Computed values

Hf6C5O (C2/m), (010) surface, 9.8 Å film by HSE06 (remark: doubtful: it includes the strain energy of another functional's geometry) → surface energy γ 4.50 J/m2
CoAl5 (P-3m1), (10-10) surface, 4.9 Å film by PBEsol → surface energy γ 1.23 J/m2
LaRhSb2(100) surface (P4/nmm), 13.1 Å thick film by r2SCAN → surface energy γ 0.78 J/m2
Li2BaGeO4(100) surface (I-42m), 13.4 Å thick film by rVV10 (remark: doubtful: it includes the strain energy of another functional's geometry) → surface energy γ 0.97 J/m2